First-principles data

Calculations on a C atom (in C4H10OSi; bonded to 2 H, C and Si) of the adsorbed product of the step O-H* + O-Si(nPr)(OMe)2* → (O)2Si(nPr)(OMe)* + MeOH (earlier: Si(nPr)(OMe)3 binds at O-H and loses OMe as MeOH) on a-SiO2 with OH coverage of 4.1 nm⁻² (coverage 0.69 per nm²) with r2SCAN ΔSCF on r2SCAN+rVV10 geometries (remark: not checked against measurements; one small patch, and a learned potential made the glass; the surface is metastable, as it has a lower form; the product may have lower forms) yield a core-level C 1s binding-energy shift (relative to C bonded to 2 H, C and Si in gaseous Si(nPr)(OMe)3) of 0.44 eV, an initial-state part of the C 1s shift (relative to C bonded to 2 H, C and Si in gaseous Si(nPr)(OMe)3) of 1.00 eV and a final-state (screening) part of the C 1s shift (relative to C bonded to 2 H, C and Si in gaseous Si(nPr)(OMe)3) of -0.56 eV. With DD-PBE0 on HSE06 geometries, we obtain for a Mg–vacancy defect pair (Mg_Al–V_Al) in sapphire (Al2O3) (charge -1, spin 1/2, about C1 symmetry, nucleus: O with 3 Al at 1.82 to 1.94 Å and 1 Mg at 1.94 Å, 2.69 Å from the atom with the most spin) (remark: the ground state is unsure) an isotropic ¹⁷O hyperfine coupling a of -3.08 MHz, an axial ¹⁷O hyperfine coupling b (A∥ = a + 2b) of -2.78 MHz, a quadrupole coupling eQVzz/h of ¹⁷O of 2.31 MHz and a net spin on the atom (in its Voronoi cell) of 0.013 electrons. Calculations on an isolated pair of neutral S and Ta atoms (lowest electronic state found, spin-unrestricted) with scalar-relativistic r2SCAN yield an expectation value of S² (0.6 Å apart) of 0.75, an expectation value of S² (0.7 Å apart) of 0.75, an expectation value of S² (0.8 Å apart) of 0.76, an expectation value of S² (0.9 Å apart) of 0.75, an expectation value of S² (1 Å apart) of 0.77 and an expectation value of S² (1.1 Å apart) of 0.79. With PBE0-D3(BJ)//ωB97X-D3(BJ), we obtain for gaseous HfMe4 (name: tetramethylhafnium) (remark: not checked against measurements; the ion is at best metastable) an adiabatic electron affinity of -0.30 eV and an anion vertical detachment energy of 0.59 eV.